V at the Σ5 symmetric tilt grain boundary with [001] tilt axis and (310) GB plane in bcc Mo, one solute atom per 0.78 nm²
functional: DFT-PBEsol
remark: the same calculation in r2SCAN missed its lab check
ΔE_seg for the most stable segregation site, bulk Mo substitutional reference (negative = attractive): 0.05 eV

In at the Mo/TiN coincidence phase boundary, (110) plane of Mo against the N-terminated (111) plane of TiN, one solute atom per 0.98 nm², matched at 14:13 surface cells, rotated by 0.8°, TiN strained by 0.2% and -2.7%
functional: DFT (r2SCAN)
remark: not checked against measurements; an idealized interface, with no sites tried inside the TiN
ΔE_seg for the most stable segregation site, bulk Mo substitutional reference (negative = attractive): -0.42 eV